Relaxed structures from a DFT study of the ligand transfer F* + SOCl2 → Cl* + SOFCl, which hands Cl to the added Al atom (originally bonded to 5 F) on α-AlF3(01-12) with one added AlF3 unit

They can include metastable forms and reference structures, such as a clean host or a free molecule. Learned potentials proposed many of the starting structures, and made any amorphous part.

A slab (Al49Cl2F147OS), relaxed in r2SCAN+rVV10 with the first 56 atoms held:
200
Lattice="13.872 0 0 0.5614 13.8607 0 0 0 27.5" pbc="T T F"
F 6.68 0.451 6
F 13.616 0.451 6.001
F 3.353 3.916 6
F 10.285 3.914 6.001
F 6.958 7.379 6.001
F 13.898 7.383 6
F 3.633 10.847 6
F 10.57 10.849 6
F 1.965 0.369 7.363
F 8.901 0.369 7.363
F 3.991 1.794 7.396
F 10.927 1.794 7.397
F 5.574 3.834 7.363
F 12.509 3.834 7.362
F 0.663 5.26 7.395
F 7.6 5.259 7.396
F 2.246 7.3 7.363
F 9.181 7.299 7.362
F 4.272 8.725 7.396
F 11.207 8.725 7.395
F 5.854 10.765 7.363
F 12.791 10.765 7.363
F 0.944 12.19 7.396
F 7.88 12.19 7.396
Al 0.153 0.141 7.579
Al 7.089 0.141 7.579
Al 3.762 3.606 7.579
Al 10.697 3.606 7.58
Al 0.434 7.072 7.579
Al 7.37 7.071 7.579
Al 4.042 10.536 7.579
Al 10.978 10.537 7.579
Al 3.605 0.18 7.966
Al 10.541 0.18 7.967
Al 0.277 3.646 7.966
Al 7.214 3.645 7.967
Al 3.886 7.111 7.966
Al 10.822 7.111 7.965
Al 0.559 10.576 7.966
Al 7.494 10.576 7.966
F 6.93 1.913 8.076
F 13.866 1.913 8.076
F 2.002 3.298 8.083
F 8.938 3.297 8.086
F 3.603 5.378 8.076
F 10.539 5.378 8.075
F 5.611 6.763 8.085
F 12.546 6.763 8.082
F 7.211 8.843 8.075
F 14.147 8.843 8.077
F 2.283 10.227 8.084
F 9.219 10.228 8.083
F 3.883 12.308 8.076
F 10.819 12.308 8.077
F 5.891 13.693 8.084
F 12.827 13.693 8.084
F 11.041 3.351 9.423
F 0.812 6.846 9.406
F 7.74 6.802 9.422
F 4.413 10.25 9.417
F 11.351 10.27 9.428
F 4.09 3.349 9.458
F 1.086 13.784 9.458
F 8.03 13.753 9.454
F 3.304 0.625 9.604
F 10.255 0.608 9.621
F 6.95 4.047 9.627
F 13.885 4.017 9.611
F 3.558 7.529 9.612
F 10.495 7.54 9.61
F 7.18 10.985 9.618
F 14.116 10.953 9.625
F 4.562 12.385 10.828
F 5.484 0.594 10.894
F 12.414 0.619 10.925
F 4.26 5.467 10.88
F 11.199 5.493 10.89
F 5.716 7.52 10.87
F 12.651 7.591 10.882
F 7.865 8.932 10.892
F 2.4 10.97 10.89
F 9.338 10.989 10.891
F 11.514 12.41 10.88
F 7.654 2.005 10.972
F 9.075 4.088 10.971
F 0.944 8.938 10.97
F 0.687 2.027 11.096
F 2.121 4.059 11.082
Al 0.528 7.217 11.128
Al 7.464 7.196 11.139
Al 4.154 10.656 11.132
Al 11.092 10.68 11.145
Al 0.286 0.257 11.219
Al 7.231 0.263 11.212
Al 3.905 3.724 11.213
Al 10.811 3.74 11.15
Al 3.764 0.258 11.303
Al 0.37 3.78 11.348
Al 4.001 7.191 11.342
Al 10.937 7.227 11.341
Al 10.698 0.281 11.359
Al 7.358 3.736 11.385
F 13.937 5.545 11.433
Al 0.685 10.668 11.38
Al 7.623 10.661 11.359
F 12.508 3.375 11.512
F 3.508 2.009 11.642
F 10.411 2.044 11.633
F 5.633 3.359 11.566
F 7.073 5.503 11.606
F 2.241 6.862 11.595
F 9.185 6.886 11.608
F 3.759 8.958 11.611
F 10.677 8.987 11.618
F 5.865 10.338 11.615
F 12.801 10.337 11.635
F 7.379 12.413 11.626
F 14.303 12.404 11.581
F 2.584 13.77 11.581
F 9.519 13.778 11.617
F 3.839 4.193 12.945
F 10.685 4.211 12.933
F 14.084 7.494 12.926
F 7.131 7.627 12.886
F 3.837 11.128 12.873
F 10.788 11.163 12.887
F 13.887 0.497 12.975
F 6.949 0.656 12.968
F 4.762 13.741 12.987
F 7.705 3.569 13.13
F 0.377 3.936 13.113
F 4.383 6.925 13.058
F 11.322 6.964 13.059
F 7.996 10.341 13.079
F 1.057 10.429 13.121
F 11.685 13.857 13.07
F 2.192 0.646 14.248
F 9.115 0.653 14.326
F 4.322 2.054 14.306
F 2.322 7.494 14.347
F 9.271 7.599 14.346
F 11.257 2.177 14.387
F 4.488 9.04 14.39
F 11.453 9.1 14.397
F 5.972 10.994 14.441
F 8.148 12.465 14.355
F 2.217 3.426 14.489
Al 7.529 7.346 14.543
Al 4.234 10.778 14.519
Al 11.179 10.842 14.539
F 12.929 11.043 14.498
Al 10.923 3.891 14.616
F 7.85 5.619 14.606
Al 0.598 7.324 14.603
F 1.268 12.513 14.603
Al 3.921 0.338 14.713
Al 7.381 0.342 14.694
Al 0.439 0.401 14.729
F 13.923 2.138 14.679
Al 3.975 3.792 14.699
F 5.718 4.109 14.679
Al 10.843 0.421 14.871
Al 0.53 3.81 14.9
Al 4.087 7.281 14.879
Al 11.01 7.373 14.873
Al 7.755 10.776 14.914
Al 7.48 3.844 14.997
F 0.861 5.595 15.027
Al 0.824 10.787 14.987
F 5.634 0.045 15.091
F 7.158 2.072 15.068
F 9.306 3.517 15.122
F 12.621 4.136 15.144
F 3.72 5.51 15.1
F 10.688 5.576 15.082
F 5.89 7.014 15.103
F 12.805 7.051 15.105
F 2.63 10.456 15.146
F 9.561 10.484 15.122
F 4.106 12.455 15.112
F 12.605 0.093 15.17
F 0.51 8.969 15.158
F 7.423 8.975 15.166
F 11.049 12.486 15.155
F 1.064 0.829 16.412
F 3.498 0.839 16.378
F 3.592 3.266 16.414
F 3.747 7.725 16.45
O 7.81 0.037 16.516
F 10.509 0.904 16.459
F 10.696 7.771 16.46
F 7.451 11.172 16.503
F 1.04 3.375 16.581
F 7.367 4.086 16.649
F 0.524 11.089 16.595
Al 2.302 2.074 16.969
S 8.103 0.966 17.635
Cl 6.27 1.332 18.468
F 2.374 2.028 18.599
Cl 9.463 13.612 19.036

A slab (Al49Cl2F147OS), relaxed in r2SCAN+rVV10 with the first 56 atoms held:
200
Lattice="13.872 0 0 0.5614 13.8607 0 0 0 27.5" pbc="T T F"
F 6.68 0.451 6
F 13.616 0.451 6.001
F 3.353 3.916 6
F 10.285 3.914 6.001
F 6.958 7.379 6.001
F 13.898 7.383 6
F 3.633 10.847 6
F 10.57 10.849 6
F 1.965 0.369 7.363
F 8.901 0.369 7.363
F 3.991 1.794 7.396
F 10.927 1.794 7.397
F 5.574 3.834 7.363
F 12.509 3.834 7.362
F 0.663 5.26 7.395
F 7.6 5.259 7.396
F 2.246 7.3 7.363
F 9.181 7.299 7.362
F 4.272 8.725 7.396
F 11.207 8.725 7.395
F 5.854 10.765 7.363
F 12.791 10.765 7.363
F 0.944 12.19 7.396
F 7.88 12.19 7.396
Al 0.153 0.141 7.579
Al 7.089 0.141 7.579
Al 3.762 3.606 7.579
Al 10.697 3.606 7.58
Al 0.434 7.072 7.579
Al 7.37 7.071 7.579
Al 4.042 10.536 7.579
Al 10.978 10.537 7.579
Al 3.605 0.18 7.966
Al 10.541 0.18 7.967
Al 0.277 3.646 7.966
Al 7.214 3.645 7.967
Al 3.886 7.111 7.966
Al 10.822 7.111 7.965
Al 0.559 10.576 7.966
Al 7.494 10.576 7.966
F 6.93 1.913 8.076
F 13.866 1.913 8.076
F 2.002 3.298 8.083
F 8.938 3.297 8.086
F 3.603 5.378 8.076
F 10.539 5.378 8.075
F 5.611 6.763 8.085
F 12.546 6.763 8.082
F 7.211 8.843 8.075
F 14.147 8.843 8.077
F 2.283 10.227 8.084
F 9.219 10.228 8.083
F 3.883 12.308 8.076
F 10.819 12.308 8.077
F 5.891 13.693 8.084
F 12.827 13.693 8.084
F 11.04 3.352 9.426
F 0.812 6.846 9.406
F 7.742 6.799 9.422
F 4.414 10.249 9.417
F 11.353 10.271 9.427
F 4.092 3.348 9.457
F 1.086 13.783 9.458
F 8.029 13.752 9.454
F 3.304 0.624 9.604
F 10.256 0.607 9.623
F 13.88 4.017 9.61
F 6.951 4.05 9.627
F 3.558 7.53 9.612
F 10.496 7.539 9.611
F 7.177 10.991 9.616
F 14.117 10.953 9.624
F 4.563 12.385 10.828
F 5.484 0.594 10.895
F 12.414 0.619 10.928
F 4.26 5.466 10.878
F 11.198 5.493 10.895
F 5.717 7.518 10.867
F 12.651 7.591 10.884
F 7.865 8.935 10.88
F 2.402 10.969 10.891
F 9.339 10.991 10.886
F 11.514 12.411 10.88
F 7.651 2.005 10.96
F 9.074 4.09 10.975
F 0.945 8.937 10.968
F 0.686 2.026 11.093
F 2.12 4.057 11.071
Al 0.529 7.216 11.126
Al 7.465 7.198 11.137
Al 4.155 10.655 11.13
Al 11.093 10.681 11.142
Al 0.286 0.256 11.218
Al 7.231 0.267 11.211
Al 3.903 3.723 11.21
Al 10.81 3.741 11.155
Al 3.764 0.257 11.303
Al 0.369 3.779 11.346
Al 4.003 7.189 11.341
Al 10.938 7.228 11.342
Al 10.698 0.282 11.364
Al 7.358 3.735 11.386
F 13.938 5.544 11.433
Al 0.687 10.667 11.378
Al 7.624 10.664 11.352
F 12.507 3.376 11.515
F 3.508 2.007 11.641
F 10.41 2.045 11.635
F 5.631 3.363 11.568
F 7.077 5.503 11.614
F 2.243 6.862 11.595
F 9.184 6.89 11.61
F 3.762 8.957 11.612
F 10.678 8.988 11.616
F 5.866 10.339 11.614
F 12.802 10.337 11.634
F 7.38 12.416 11.626
F 14.304 12.403 11.581
F 2.585 13.769 11.58
F 9.517 13.781 11.62
F 3.822 4.193 12.94
F 10.684 4.209 12.941
F 14.089 7.494 12.924
F 7.133 7.651 12.878
F 3.843 11.128 12.875
F 10.787 11.163 12.881
F 0.019 0.495 12.973
F 6.946 0.678 12.97
F 4.766 13.737 12.987
F 11.12 0.003 13.076
F 7.707 3.533 13.127
F 0.383 3.933 13.11
F 4.388 6.922 13.058
F 11.318 6.963 13.061
F 7.995 10.336 13.071
F 1.066 10.427 13.119
F 2.193 0.641 14.245
F 9.113 0.651 14.333
F 4.318 2.049 14.301
F 8.128 12.468 14.32
F 11.247 2.179 14.409
F 2.329 7.491 14.35
F 9.276 7.606 14.369
F 4.492 9.038 14.389
F 11.461 9.099 14.384
F 2.216 3.417 14.492
F 7.85 5.619 14.512
Al 7.533 7.346 14.53
Al 4.234 10.774 14.519
Al 11.187 10.839 14.528
F 5.974 10.991 14.462
F 12.936 11.042 14.484
Al 10.917 3.894 14.627
F 5.716 4.091 14.641
Al 0.604 7.32 14.599
F 1.275 12.51 14.606
Al 3.921 0.337 14.711
Al 0.438 0.399 14.727
Al 7.382 0.357 14.69
F 13.92 2.136 14.678
Al 3.974 3.787 14.692
Al 10.841 0.419 14.891
Al 0.528 3.808 14.898
Al 4.095 7.275 14.879
Al 11.02 7.375 14.876
Al 7.763 10.779 14.896
Al 7.478 3.852 14.986
F 0.868 5.591 15.023
Al 0.826 10.785 14.982
F 5.638 0.053 15.1
F 7.174 2.073 15.127
F 9.298 3.534 15.138
F 12.622 4.139 15.139
F 3.729 5.505 15.099
F 10.691 5.582 15.097
F 5.9 7.01 15.101
F 12.812 7.046 15.098
F 9.565 10.482 15.106
F 4.112 12.453 15.115
F 12.609 0.084 15.162
F 0.514 8.966 15.151
F 7.423 8.981 15.16
F 2.634 10.454 15.151
F 11.051 12.475 15.153
F 1.066 0.829 16.407
F 3.498 0.837 16.377
F 3.594 3.262 16.411
F 3.759 7.722 16.45
F 10.525 0.864 16.481
F 10.725 7.787 16.465
F 7.495 11.183 16.5
O 8.43 13.792 16.466
F 1.039 3.377 16.581
F 7.337 4.252 16.604
F 0.521 11.08 16.591
Al 2.3 2.076 16.967
S 8.408 13.848 17.93
Cl 8.07 1.937 18.422
Cl 6.459 13.598 18.487
F 2.361 2.016 18.596

A slab (Al49Cl2F147OS), relaxed in r2SCAN+rVV10 with the first 56 atoms held:
200
Lattice="13.872 0 0 0.5614 13.8607 0 0 0 27.5" pbc="T T F"
F 6.68 0.451 6
F 13.616 0.451 6.001
F 3.353 3.916 6
F 10.285 3.914 6.001
F 6.958 7.379 6.001
F 13.898 7.383 6
F 3.633 10.847 6
F 10.57 10.849 6
F 1.965 0.369 7.363
F 8.901 0.369 7.363
F 3.991 1.794 7.396
F 10.927 1.794 7.397
F 5.574 3.834 7.363
F 12.509 3.834 7.362
F 0.663 5.26 7.395
F 7.6 5.259 7.396
F 2.246 7.3 7.363
F 9.181 7.299 7.362
F 4.272 8.725 7.396
F 11.207 8.725 7.395
F 5.854 10.765 7.363
F 12.791 10.765 7.363
F 0.944 12.19 7.396
F 7.88 12.19 7.396
Al 0.153 0.141 7.579
Al 7.089 0.141 7.579
Al 3.762 3.606 7.579
Al 10.697 3.606 7.58
Al 0.434 7.072 7.579
Al 7.37 7.071 7.579
Al 4.042 10.536 7.579
Al 10.978 10.537 7.579
Al 3.605 0.18 7.966
Al 10.541 0.18 7.967
Al 0.277 3.646 7.966
Al 7.214 3.645 7.967
Al 3.886 7.111 7.966
Al 10.822 7.111 7.965
Al 0.559 10.576 7.966
Al 7.494 10.576 7.966
F 6.93 1.913 8.076
F 13.866 1.913 8.076
F 2.002 3.298 8.083
F 8.938 3.297 8.086
F 3.603 5.378 8.076
F 10.539 5.378 8.075
F 5.611 6.763 8.085
F 12.546 6.763 8.082
F 7.211 8.843 8.075
F 14.147 8.843 8.077
F 2.283 10.227 8.084
F 9.219 10.228 8.083
F 3.883 12.308 8.076
F 10.819 12.308 8.077
F 5.891 13.693 8.084
F 12.827 13.693 8.084
F 11.04 3.353 9.426
F 0.812 6.846 9.406
F 7.74 6.801 9.423
F 4.415 10.249 9.416
F 11.353 10.27 9.427
F 4.09 3.349 9.458
F 1.087 13.782 9.457
F 8.029 13.751 9.454
F 3.306 0.624 9.604
F 10.256 0.607 9.622
F 6.952 4.048 9.628
F 13.882 4.018 9.61
F 3.558 7.529 9.612
F 10.495 7.54 9.61
F 7.175 10.99 9.615
F 14.116 10.952 9.624
F 4.564 12.384 10.827
F 5.484 0.592 10.895
F 12.415 0.618 10.925
F 4.26 5.467 10.88
F 11.198 5.495 10.893
F 5.717 7.519 10.871
F 12.651 7.592 10.884
F 7.863 8.933 10.884
F 2.401 10.968 10.889
F 9.337 10.989 10.885
F 11.513 12.41 10.879
F 7.652 2.004 10.967
F 9.074 4.09 10.974
F 0.944 8.937 10.969
F 0.687 2.026 11.091
F 2.121 4.058 11.077
Al 0.528 7.216 11.128
Al 7.465 7.196 11.139
Al 4.154 10.655 11.129
Al 11.092 10.682 11.142
Al 0.287 0.257 11.216
Al 7.231 0.265 11.212
Al 3.904 3.723 11.212
Al 10.809 3.742 11.155
Al 3.765 0.257 11.304
Al 0.369 3.779 11.347
Al 4.002 7.189 11.342
Al 10.938 7.228 11.342
Al 7.623 10.662 11.348
Al 10.698 0.283 11.363
Al 7.358 3.735 11.39
F 13.937 5.545 11.433
Al 0.686 10.668 11.378
F 12.507 3.376 11.514
F 3.508 2.007 11.642
F 10.41 2.045 11.633
F 5.632 3.361 11.567
F 7.075 5.504 11.613
F 2.242 6.863 11.596
F 9.184 6.89 11.61
F 3.761 8.958 11.612
F 10.677 8.989 11.616
F 5.866 10.339 11.616
F 12.801 10.338 11.636
F 7.38 12.412 11.626
F 14.305 12.403 11.581
F 2.586 13.768 11.579
F 9.518 13.778 11.618
F 3.83 4.193 12.943
F 10.684 4.217 12.937
F 14.086 7.494 12.926
F 7.134 7.643 12.886
F 3.842 11.13 12.872
F 10.783 11.163 12.882
F 0.023 0.498 12.97
F 6.945 0.663 12.97
F 4.768 13.737 12.988
F 7.705 3.549 13.131
F 0.38 3.934 13.111
F 4.385 6.923 13.059
F 11.32 6.969 13.062
F 7.995 10.33 13.07
F 1.064 10.426 13.118
F 11.683 13.858 13.071
F 2.197 0.643 14.245
F 9.115 0.645 14.329
F 4.321 2.049 14.304
F 8.132 12.461 14.322
F 11.254 2.182 14.375
F 2.325 7.493 14.35
F 9.272 7.607 14.359
F 4.49 9.039 14.383
F 11.454 9.105 14.395
F 2.217 3.424 14.49
Al 7.532 7.342 14.539
Al 4.23 10.774 14.515
Al 11.186 10.846 14.53
F 5.974 10.987 14.464
F 12.935 11.044 14.486
Al 10.917 3.891 14.624
F 7.847 5.618 14.563
Al 0.6 7.323 14.602
F 1.281 12.509 14.596
Al 3.922 0.338 14.712
Al 0.441 0.399 14.724
Al 7.388 0.351 14.692
F 13.923 2.135 14.677
Al 3.976 3.789 14.696
F 5.716 4.096 14.655
Al 10.846 0.43 14.886
Al 0.527 3.808 14.899
Al 4.09 7.278 14.879
Al 11.015 7.374 14.876
Al 7.763 10.773 14.88
Al 7.478 3.837 15.006
F 0.862 5.594 15.025
Al 0.825 10.788 14.981
F 5.638 0.04 15.104
F 7.163 2.064 15.098
F 9.3 3.528 15.132
F 12.62 4.137 15.142
F 3.727 5.508 15.104
F 10.691 5.582 15.09
F 5.895 7.02 15.105
F 12.808 7.053 15.106
F 2.632 10.452 15.149
F 9.561 10.489 15.114
F 4.112 12.451 15.114
F 12.614 0.08 15.153
F 0.512 8.97 15.156
F 7.428 8.983 15.172
F 11.052 12.481 15.155
F 1.07 0.825 16.405
F 3.504 0.835 16.381
F 3.591 3.261 16.412
F 3.755 7.734 16.448
O 7.863 0.003 16.484
F 10.55 0.905 16.463
F 10.71 7.792 16.462
F 7.487 11.209 16.489
F 1.038 3.374 16.58
F 7.329 4.168 16.634
F 0.523 11.092 16.59
Al 2.299 2.073 16.97
S 8.148 13.389 17.847
Cl 9.807 12.352 18.391
F 2.351 2.022 18.599
Cl 7.821 1.204 18.982

A slab (Al49ClF146), relaxed in r2SCAN+rVV10 with the first 56 atoms held:
196
Lattice="13.872 0 0 0.5614 13.8607 0 0 0 27.5" pbc="T T F"
F 6.68 0.451 6
F 13.616 0.451 6.001
F 3.353 3.916 6
F 10.285 3.914 6.001
F 6.958 7.379 6.001
F 13.898 7.383 6
F 3.633 10.847 6
F 10.57 10.849 6
F 1.965 0.369 7.363
F 8.901 0.369 7.363
F 3.991 1.794 7.396
F 10.927 1.794 7.397
F 5.574 3.834 7.363
F 12.509 3.834 7.362
F 0.663 5.26 7.395
F 7.6 5.259 7.396
F 2.246 7.3 7.363
F 9.181 7.299 7.362
F 4.272 8.725 7.396
F 11.207 8.725 7.395
F 5.854 10.765 7.363
F 12.791 10.765 7.363
F 0.944 12.19 7.396
F 7.88 12.19 7.396
Al 0.153 0.141 7.579
Al 7.089 0.141 7.579
Al 3.762 3.606 7.579
Al 10.697 3.606 7.58
Al 0.434 7.072 7.579
Al 7.37 7.071 7.579
Al 4.042 10.536 7.579
Al 10.978 10.537 7.579
Al 3.605 0.18 7.966
Al 10.541 0.18 7.967
Al 0.277 3.646 7.966
Al 7.214 3.645 7.967
Al 3.886 7.111 7.966
Al 10.822 7.111 7.965
Al 0.559 10.576 7.966
Al 7.494 10.576 7.966
F 6.93 1.913 8.076
F 13.866 1.913 8.076
F 2.002 3.298 8.083
F 8.938 3.297 8.086
F 3.603 5.378 8.076
F 10.539 5.378 8.075
F 5.611 6.763 8.085
F 12.546 6.763 8.082
F 7.211 8.843 8.075
F 14.147 8.843 8.077
F 2.283 10.227 8.084
F 9.219 10.228 8.083
F 3.883 12.308 8.076
F 10.819 12.308 8.077
F 5.891 13.693 8.084
F 12.827 13.693 8.084
F 11.056 3.354 9.432
F 0.81 6.839 9.41
F 7.746 6.807 9.425
F 4.416 10.256 9.418
F 11.347 10.276 9.43
F 8.038 13.736 9.424
F 4.108 3.347 9.455
F 1.081 13.778 9.454
F 3.288 0.618 9.603
F 10.242 0.606 9.621
F 13.864 4.008 9.615
F 6.942 4.064 9.624
F 3.56 7.528 9.611
F 10.503 7.538 9.613
F 14.116 10.948 9.623
F 7.179 10.996 9.617
F 5.469 0.593 10.846
F 4.562 12.39 10.837
F 12.4 0.612 10.925
F 7.639 2.013 10.905
F 4.27 5.466 10.893
F 11.207 5.495 10.899
F 5.726 7.522 10.858
F 12.657 7.586 10.893
F 7.871 8.948 10.897
F 2.4 10.968 10.888
F 9.335 11.004 10.893
F 11.494 12.417 10.891
F 2.128 4.053 11.012
F 9.08 4.09 10.954
F 0.945 8.93 10.966
Al 7.215 0.279 11.143
F 0.682 2.018 11.082
Al 0.535 7.207 11.136
Al 7.472 7.204 11.142
Al 4.152 10.659 11.132
Al 11.089 10.682 11.149
Al 0.277 0.25 11.21
Al 3.903 3.724 11.208
Al 10.821 3.748 11.161
Al 3.753 0.258 11.306
Al 4.01 7.194 11.337
Al 10.944 7.23 11.348
Al 10.683 0.289 11.362
Al 7.364 3.742 11.377
Al 0.389 3.772 11.353
Al 0.685 10.659 11.378
Al 7.622 10.678 11.358
F 13.949 5.533 11.453
F 3.511 2.005 11.634
F 10.411 2.052 11.627
F 5.634 3.374 11.587
F 12.522 3.393 11.57
F 7.089 5.506 11.624
F 2.252 6.86 11.594
F 9.19 6.892 11.61
F 3.765 8.963 11.604
F 10.675 8.989 11.616
F 12.798 10.338 11.629
F 5.868 10.351 11.617
F 7.374 12.442 11.618
F 14.301 12.396 11.574
F 2.578 13.767 11.586
F 9.486 13.811 11.618
F 6.877 0.738 12.889
F 3.752 4.154 12.942
F 10.657 4.215 12.939
F 14.099 7.481 12.934
F 7.145 7.664 12.879
F 3.84 11.139 12.872
F 10.788 11.155 12.891
F 13.861 0.49 12.954
F 4.414 6.951 13.043
F 4.775 13.773 13.002
F 11.048 0.014 13.082
F 7.75 3.485 13.107
F 0.534 3.903 13.116
F 11.322 6.969 13.068
F 1.055 10.406 13.113
F 7.995 10.413 13.087
F 2.168 0.639 14.231
F 2.338 7.5 14.337
F 9.035 0.638 14.415
F 4.318 2.059 14.359
F 11.221 2.173 14.386
F 9.285 7.613 14.376
F 4.514 9.058 14.374
F 11.449 9.1 14.411
F 5.973 11.023 14.445
F 8.109 12.548 14.435
Al 7.293 0.423 14.54
F 5.762 4.1 14.494
F 7.871 5.622 14.471
Al 7.547 7.351 14.532
Al 4.236 10.789 14.518
Al 11.179 10.84 14.546
F 12.928 11.035 14.493
Al 10.915 3.889 14.623
Al 0.618 7.309 14.613
F 1.26 12.491 14.552
Al 0.409 0.374 14.703
Al 3.879 0.355 14.741
F 13.934 2.121 14.652
F 2.275 3.41 14.68
Al 4.028 3.823 14.705
Al 10.819 0.419 14.909
Al 0.552 3.782 14.93
Al 4.114 7.309 14.864
Al 11.028 7.368 14.892
Al 7.746 10.792 14.93
Al 7.492 3.865 14.967
F 3.768 5.55 15.022
Al 0.824 10.775 14.978
F 5.639 0.093 15.143
F 12.58 0.07 15.126
F 9.292 3.537 15.14
F 12.636 4.129 15.077
F 0.882 5.576 15.051
F 10.701 5.573 15.096
F 5.918 7.02 15.1
F 12.822 7.038 15.103
F 7.424 8.995 15.148
F 2.637 10.455 15.135
F 9.545 10.504 15.109
F 4.111 12.466 15.111
F 7.171 2.052 15.17
F 0.52 8.959 15.16
F 11.034 12.48 15.152
F 0.959 0.721 16.398
F 3.38 0.805 16.395
F 3.768 7.745 16.433
F 10.5 0.901 16.471
F 10.731 7.77 16.479
F 7.451 11.216 16.51
F 0.933 3.275 16.636
F 7.263 4.268 16.562
F 0.538 11.096 16.581
Cl 3.892 3.46 16.988
Al 2.125 1.933 17.121
F 1.989 1.703 18.728
